{"formula": "Ba3SrAg8Si4S16", "sg": "F222", "case": "(010) surface", "xc": "r2SCAN+rVV10", "surface energy [J/m2]": 0.54}
{"formula": "MgSi4C4O(0001) surface", "sg": "P3m1, No. 156", "xc": "r2SCAN+rVV10", "surface energy [J/m2]": 2.64}
{"formula": "Ca2Ag3SbO6(010) surface", "sg": "C2/m, No. 12", "xc": "r²SCAN", "surface energy [J/m2]": 0.75}
{"formula": "Zr2N(110) surface", "sg": "P4/mmm, No. 123", "xc": "r²SCAN", "surface energy [J/m2]": 1.55}
{"formula": "TiSi2O6(110) surface", "sg": "C2/c, No. 15", "xc": "r²SCAN", "surface energy [J/m2]": 0.74}
{"formula": "Pt8Hg", "sg": "P-3m1", "case": "(0001) surface", "xc": "r²SCAN", "surface energy [J/m2]": 1.11}
{"formula": "PtGeO4", "sg": "Cmmm", "case": "(100) surface", "xc": "r²SCAN", "surface energy [J/m2]": 1.34}
{"formula": "ThCr2Si2-type LuIr2Si2(116) surface", "xc": "r²SCAN", "surface energy [J/m2]": 1.92}
{"formula": "Th3Pt3Sb4(321) surface", "sg": "I-43d, No. 220", "xc": "r²SCAN", "remark": "may be polar", "surface energy [J/m2]": 1.31}
{"formula": "CaY3MgInSe8(100) surface", "sg": "Pmn21, No. 31", "xc": "r2SCAN+rVV10", "surface energy [J/m2]": 0.73}
{"formula": "Sc3Nb3Os8Sn2(321) surface", "sg": "Pm-3m, No. 221", "xc": "r2SCAN+rVV10", "surface energy [J/m2]": 2.95}
{"formula": "MgTaN2(10-17) surface", "sg": "R-3m, No. 166", "xc": "r²SCAN", "surface energy [J/m2]": 1.48}